DFT results

| Crystal | Case | Method | d(O–Cl) [Å] |
|---|---|---|---|
| gaseous ClO⁺ | triplet, cation of: chlorine monoxide | ωB97X-D3(BJ) | 1.466 |